Computed values

[r2SCAN+rVV10] ZrCl4 on GaAs(100)(2×2) terminated by As dimers carrying one H per dimer, molecularly adsorbed at 0.78 per nm²: shortest bond from adsorbate Zr to surface As = 2.80 Å, largest change in Zr-Cl bond length on adsorption = 0.122 Å